A surface Al atom (bonded to 3 N, and to O of the adsorbate; 0.1 Å above the adsorbate-free surface's top heavy atom) beside reacted H2O (split into OH (on Al) and H (on N)) on clean AlN(10-10) slab (surface coverage 1.08 nm⁻²) was studied in PBEsol ΔSCF on r²SCAN+rVV10 geometries (remark: its lab check passed, but had no case like this; other products may be lower), where its ΔE_B(Al 2p3/2) relative to the substrate line equals 0.28 eV.

Within r²SCAN ΔSCF on r²SCAN+rVV10 geometries, a surface Al atom (bonded to 6 Ni and 4 Al, and to C of the adsorbate; level with the adsorbate-free surface's top heavy atom) beside reacted GaEt3 (split into C4H10Ga (on Al and Ni) and C2H5 (on Al and Ni)) on clean NiAl(110) slab (surface coverage 1.08 nm⁻²) (remark: its lab check passed, but had no case like this; other products may be lower) is found to have a ΔE_B(Al 2p3/2) relative to the substrate line of 0.05 eV, an initial-state term of ΔE_B(Al 2p3/2) relative to the substrate line of 0.14 eV and a final-state contribution to the Al 2p3/2 core-level shift relative to the substrate peak of -0.09 eV.